| formula | space group | case | theory | remark | substitution energy [eV] |
|---|---|---|---|---|---|
| Hg8STe7 | Fmm2 | vanadium substituting for Hg (site 2 of 4), 1 in 16 | r²SCAN+rVV10 | doubtful: it includes the strain energy of another functional's geometry | -0.09 |
| In3Ga5P7As | Pmm2 | Zn substituting for Ga (Zn_Ga) (site 4 of 5), 1 in 10 | MACE-MPA-0 (machine-learned potential) | - | 0.28 |
| copper indium disulfide | R3m | N substituting for S (N_S) (next to 1 Cu and 3 In), 1 in 14 | GGA-PBEsol | - | 1.19 |
| chalcopyrite CuGaSe2 | I-42d | Nb substituting for Ga, 1 in 10 | GGA-PBEsol | - | 1.41 |
| chalcopyrite magnesium germanium diarsenide | - | Ga substituting for Ge (Ga_Ge), 1 in 8 | HSE | doubtful: it includes the strain energy of another functional's geometry | 0.39 |
| ScGa5Al2N8 | Cm | Sn substituting for Ga (Sn_Ga) (site 5 of 5), 1 in 10 | r²SCAN | - | 3.40 |
| La2Pd4Ga3Al | C222 | Cu substituting for Pd (Cu_Pd) (site 1 of 3), 1 in 12 | MACE-MPA-0 (machine-learned potential) | doubtful | 1.00 |
| 4H-BaRuO3 | P63/mmc | Ca substituting for Ba (site 1 of 2), 1 in 8 | PET-MAD-S 1.6 (machine-learned potential) | - | 0.84 |
| MgCd5Se4Te2 | P3m1 | Bi substituting for Se (Bi_Se) (site 3 of 4), 1 in 12 | r²SCAN+D4 | - | 2.78 |
| Sc4AlN5 | I4/m | Cd substituting for Sc (Cd_Sc), 1 in 12 | PET-MAD-S 1.6 (machine-learned potential) | - | 5.98 |
| Ba2CuGa7 | C222 | Al substituting for Ga (Al_Ga) (site 1 of 5), 1 in 21 | HSE | - | 0.13 |
| Pb4S3Se | Cmmm | As substituting for S (As_S) (site 3 of 3), 1 in 12 | LDA | doubtful: it includes the strain energy of another functional's geometry | 1.64 |
| Pb8STe7 | P-1 | In substituting for Pb (site 2 of 4), 1 in 16 | HSE | - | 0.56 |
| SnGe4Se2Te3 | R3m | Sb substituting for Se (Sb_Se) (site 1 of 2), 1 in 8 | SCAN+rVV10 | doubtful: it includes the strain energy of another functional's geometry | 0.76 |
| β-YPS | - | Ru substituting for Si (Ru_Si), 1 in 6 | MS1 | doubtful: it includes the strain energy of another functional's geometry | 7.69 |
| SrCuInS3 | Cmcm | I substituting for S (I_S) (5-fold site), 1 in 18 | GGA-PBEsol | - | 0.70 |
| epsilon-indium(II) selenide | - | Ag substituting for In (Ag_In) (site 1 of 2), 1 in 16 | HSE06+D3(BJ) | doubtful: it includes the strain energy of another functional's geometry | 2.38 |
| In3P2Sb | Cm | Pb substituting for In (site 6 of 6), 1 in 18 | rMS-RPBEl | doubtful: it includes the strain energy of another functional's geometry | 1.03 |
| In7GaAs6Sb2 | Pm | Sn substituting for In (Sn_In) (site 6 of 7), 1 in 14 | GGA-PBEsol | doubtful | 0.60 |
| Th5Pb3 | P6_3/mcm | Ga substituting for Pb (Ga_Pb), 1 in 12 | HSE | - | 0.14 |
| Sr3Ca5 | Cmmm | Na substituting for Ca (site 2 of 3), 1 in 20 | HSE | doubtful: it includes the strain energy of another functional's geometry | 0.19 |
| FeAl6Si2 | P-62m | Ge substituting for Si (Ge_Si), 1 in 6 | vdW-DF-cx | doubtful: it includes the strain energy of another functional's geometry | -0.04 |
| diiron silicide | P-3m1 | Os substituting for Fe (Os_Fe) (next to 8 Fe), 1 in 24 | HSE | doubtful: it includes the strain energy of another functional's geometry | -1.11 |
| InGa3N2As2 | Pm | Sn substituting for As (next to 3 Ga and 1 In), 1 in 8 | r²SCAN+SOC | doubtful: it includes the strain energy of another functional's geometry | 2.13 |